Simulation summary

Task: estimate the GGA-PBEsol result for O6PbRaSe in P312.
Answer: formation energy from the elements -1.30 eV per atom

Q: What does HISS+SOC give for C$_{2}$Mo$_{4}$PSi in P$\bar{6}$m2?
A: The D(E) averaged from about 0.2 eV below to about 0.2 eV above E$_{F}$ is 0.472 states/eV per atom.

Task: estimate the WC result for BrF$_{4}$I$_{3}$Rb$_{4}$ in Amm2 (uniaxial [001] strain of +1.5%).
Answer: E(ε) − E(0) 1.188 meV per atom and uniaxial stress (tension positive) 0.877 GPa

Task: estimate the LDA (VWN) result for PtSe$_{6}$Sn$_{2}$ in P$\bar{3}$1m (under biaxial strain of +0.75% in the (0001) plane).
Answer: theoretical E$_{gap}$ 0.71 eV